Computed values

A surface O atom (bonded to Si, and to Zr of the adsorbate; 0.3 Å below the adsorbate-free surface's top heavy atom) beside the adsorbed product of the step O-SiMe3* + ZrCl4 → O-ZrCl3* + SiMe3Cl (earlier: SiMe3(NMe2) binds at O-H and loses NMe2 as HNMe2) on α-cristobalite SiO2(101) with 4.9 single silanols per nm² (coverage 0.61 per nm²) was studied in r2SCAN+rVV10 (remark: the product may have lower forms), where its interatomic distance between bonded O and Si atoms equals 1.62 Å and its O–Zr bond length to the adsorbate equals 1.93 Å.